{"compound": "ordered Cd0.6Hg0.4S0.2Te0.8 (11-20) surface", "space_group": "R3m", "system": "4.5 Å slab", "method": "r²SCAN", "ionization potential [eV]": 5.54}
{"compound": "NpO2F2", "space_group": "R-3m", "system": "two-dimensional structure, thickness 1 layer", "method": "rVV10+SOC", "ionization potential [eV]": 7.51}
{"compound": "Bi3Te2Se2 (110) surface", "space_group": "C2/m", "system": "8.3 Å slab", "method": "rVV10", "ionization potential [eV]": 4.46}
{"compound": "cesium tin chloride Cs2SnCl6", "space_group": "P-3m1", "system": "(10-10) surface plane, 12.5 Å slab", "method": "HISS", "ionization potential [eV]": 7.82}
{"compound": "aluminum phosphide AlP3", "space_group": "R-3m", "system": "(10-11) surface plane, 10.2 Å slab", "method": "HSE", "ionization potential [eV]": 5.02}
{"compound": "GaAl3N3As", "space_group": "P3m1", "system": "(11-20) surface, 6.5 Å film", "method": "r²SCAN", "ionization potential [eV]": 4.76}
{"compound": "lead tin selenide Pb4SnSe5", "space_group": "C2/m", "system": "(100) surface plane, 12.4 Å slab", "method": "N12", "ionization potential [eV]": 4.29}
{"compound": "Ca2AuO2Br (11-20) surface", "space_group": "R-3m", "system": "5.7 Å slab", "method": "WC", "ionization potential [eV]": 3.89}
{"compound": "intermetallic LiSrBi (100) surface", "space_group": "P4/nmm", "system": "7.2 Å slab", "method": "PBEsol+D3", "ionization potential [eV]": 3.08}
{"compound": "potassium palladium sulfide K2PdS2", "space_group": "Cmc21", "system": "(010) surface plane, 11.5 Å slab", "method": "HISS+SOC", "ionization potential [eV]": 4.07}
{"compound": "Ga2SiS (110) surface", "space_group": "I-42d", "system": "7.8 Å slab", "method": "r²SCAN", "ionization potential [eV]": 5.35}
{"compound": "intermetallic SrCuBi (11-20) surface", "space_group": "P-6m2", "system": "4.5 Å slab", "method": "r²SCAN", "ionization potential [eV]": 3.13}
{"compound": "Cu2AsCl (11-20) surface", "space_group": "P3m1", "system": "5.0 Å slab", "method": "r²SCAN", "ionization potential [eV]": 4.94}
{"compound": "LiSrAs", "space_group": "Pnma", "system": "(010) surface, 9.0 Å film", "method": "PBEsol+D3", "ionization potential [eV]": 2.81}
{"compound": "lithium radium tin selenide Li2RaSnSe4", "space_group": "I-42m", "system": "(100) surface plane, 3.6 Å slab", "method": "GGA-PBEsol", "ionization potential [eV]": 5.74}
{"compound": "Ag2BrI", "space_group": "P63mc", "system": "sheet, 2 layers", "method": "rev-vdW-DF2", "remark": "doubtful", "ionization potential [eV]": 6.24}